At the DFT (r2SCAN) level, Tutton's salt K2Zn(SO4)2·6H2O shows a hole effective mass along the c axis of 8.0 m_e and a hole effective mass along b of 26 m_e. According to DFT (r2SCAN), VSi2 (I4/mmm) has a CIELAB lightness L* of 72, a CIELAB a* of -5, a CIELAB b* (+ yellow, − blue) of -2 and a C* (CIELAB color) of 5.